First-principles data

According to unimolecular rate theory on ωB97M(2)//PBE0-D3(BJ), gaseous PtO (10 Pa in 100 Pa of N2) (remark: the same calculation in ωB97M-V missed its lab check on main-group rates; spin-orbit coupling is treated only roughly; a ground state's spin is unsure) has a log10 of an upper bound on the total one-step unimolecular decomposition rate in s⁻¹ at 100 °C of -42.9, a log10 of an upper bound on the total one-step unimolecular decomposition rate in s⁻¹ at 200 °C of -32.5, a log10 of an upper bound on the total one-step unimolecular decomposition rate in s⁻¹ at 300 °C of -25.6 and a log10 of an upper bound on the total one-step unimolecular decomposition rate in s⁻¹ at 400 °C of -20.8. At the unimolecular rate theory on PBE0-D3(BJ) level, gaseous WOI3 (10 Pa in 100 Pa of N2) (remark: the same calculation in ωB97M-V missed its lab check on main-group rates) shows a log10 of an upper bound on the total one-step unimolecular decomposition rate in s⁻¹ at 100 °C of -17.8, a log10 of an upper bound on the total one-step unimolecular decomposition rate in s⁻¹ at 200 °C of -11.1, a log10 of an upper bound on the total one-step unimolecular decomposition rate in s⁻¹ at 300 °C of -6.9, a log10 of an upper bound on the total one-step unimolecular decomposition rate in s⁻¹ at 400 °C of -4.1 and a temperature at which the upper bound on the total single-step unimolecular decomposition rate constant reaches 0.01 s⁻¹ of 505 °C. At the unimolecular rate theory on r2SCAN-D4//PBE0-D3(BJ) level, gaseous Al(Me-amd)Cl2 (10 Pa in 100 Pa of N2, Me-amd: N,N'-dimethylacetamidinate) (remark: the same calculation in ωB97M-V missed its lab check on main-group rates) shows a log10 of an upper bound on the total one-step unimolecular decomposition rate in s⁻¹ at 100 °C of -19.6, a log10 of an upper bound on the total one-step unimolecular decomposition rate in s⁻¹ at 200 °C of -12.5, a log10 of an upper bound on the total one-step unimolecular decomposition rate in s⁻¹ at 300 °C of -7.9, a log10 of an upper bound on the total one-step unimolecular decomposition rate in s⁻¹ at 400 °C of -4.6 and a temperature at which the upper bound on the total single-step unimolecular decomposition rate constant reaches 0.01 s⁻¹ of 510 °C. According to unimolecular rate theory on r2SCAN-D4//PBE0-D3(BJ), gaseous SiCl3I (10 Pa in 100 Pa of N2) (remark: the same calculation in ωB97M-V missed its lab check on main-group rates) has a log10 of an upper bound on the total one-step unimolecular decomposition rate in s⁻¹ at 100 °C of -23.4, a log10 of an upper bound on the total one-step unimolecular decomposition rate in s⁻¹ at 200 °C of -15.5, a log10 of an upper bound on the total one-step unimolecular decomposition rate in s⁻¹ at 300 °C of -10.5, a log10 of an upper bound on the total one-step unimolecular decomposition rate in s⁻¹ at 400 °C of -7.0 and a temperature at which the upper bound on the total single-step unimolecular decomposition rate constant reaches 0.01 s⁻¹ of 645 °C. According to unimolecular rate theory on ωB97M-V//PBE0-D3(BJ), gaseous CH2CHCHCCCH2 (10 Pa in 100 Pa of N2) (remark: this method missed its lab check on main-group rates; faster routes may be missing) has a log10 of an upper bound on the total one-step unimolecular decomposition rate in s⁻¹ at 100 °C of -34.4, a log10 of an upper bound on the total one-step unimolecular decomposition rate in s⁻¹ at 200 °C of -23.4, a log10 of an upper bound on the total one-step unimolecular decomposition rate in s⁻¹ at 300 °C of -16.2, a log10 of an upper bound on the total one-step unimolecular decomposition rate in s⁻¹ at 400 °C of -11.2 and a temperature at which the upper bound on the total single-step unimolecular decomposition rate constant reaches 0.01 s⁻¹ of 710 °C. According to unimolecular rate theory on ωB97M(2)//PBE0-D3(BJ), gaseous RhCl(PF3)2 (10 Pa in 100 Pa of N2) (remark: the same calculation in ωB97M-V missed its lab check on main-group rates; faster routes may be missing) has a log10 of an upper bound on the total one-step unimolecular decomposition rate in s⁻¹ at 100 °C of -11.2, a log10 of an upper bound on the total one-step unimolecular decomposition rate in s⁻¹ at 200 °C of -4.7, a log10 of an upper bound on the total one-step unimolecular decomposition rate in s⁻¹ at 300 °C of -0.5, a log10 of an upper bound on the total one-step unimolecular decomposition rate in s⁻¹ at 400 °C of 2.4 and a temperature at which the upper bound on the total single-step unimolecular decomposition rate constant reaches 0.01 s⁻¹ of 260 °C. At the unimolecular rate theory on PBE0-D3(BJ) level, gaseous CH3C(O)CHO (10 Pa in 100 Pa of N2) (remark: the same calculation in ωB97M-V missed its lab check on main-group rates; faster routes may be missing) shows a log10 of an upper bound on the total one-step unimolecular decomposition rate in s⁻¹ at 100 °C of -22.5, a log10 of an upper bound on the total one-step unimolecular decomposition rate in s⁻¹ at 200 °C of -14.1, a log10 of an upper bound on the total one-step unimolecular decomposition rate in s⁻¹ at 300 °C of -8.8, a log10 of an upper bound on the total one-step unimolecular decomposition rate in s⁻¹ at 400 °C of -5.2 and a temperature at which the upper bound on the total single-step unimolecular decomposition rate constant reaches 0.01 s⁻¹ of 530 °C. According to unimolecular rate theory on PBE0-D3(BJ), gaseous MoCp2Cl2 (10 Pa in 100 Pa of N2) (remark: the same calculation in ωB97M-V missed its lab check on main-group rates; the fastest channel needs a change of spin, so may be far slower) has a log10 of an upper bound on the total one-step unimolecular decomposition rate in s⁻¹ at 100 °C of -11.5, a log10 of an upper bound on the total one-step unimolecular decomposition rate in s⁻¹ at 200 °C of -4.4, a log10 of an upper bound on the total one-step unimolecular decomposition rate in s⁻¹ at 300 °C of 0.2, a log10 of an upper bound on the total one-step unimolecular decomposition rate in s⁻¹ at 400 °C of 3.4 and a temperature at which the upper bound on the total single-step unimolecular decomposition rate constant reaches 0.01 s⁻¹ of 245 °C.